r2SCAN+rVV10 predicts that the etch step (*Si)SiH2F + HF(g) + H2O(g) → *SiH + H2O(g) + SiH2F2(g) (HF breaking the last Si-Si back bond, with H2O as the proton's relay) on slab of Si(111) whose top-layer atoms are each capped with one H (1.15 nm² cell) has a length of the new Si-H bond in the product of 1.50 Å. r2SCAN+rVV10 predicts that the etch step H(g) → H (on the site's own Si), with the surface's Ge-Si parted (the first reaction of H• near the Si-Ge dimer bond of (*Ge)2(*GeH)SiH) on Si0.5Ge0.5(100)-(2×1) surface, each dimer atom capped by one H (at a site where one Si atom starts bonded to H at 1.49, Ge at 2.38, Ge at 2.39, Ge at 2.44 Å, 1.22 nm² cell) (remark: one random arrangement of the alloy) has a length of the new Si-H bond in the product of 1.50 Å.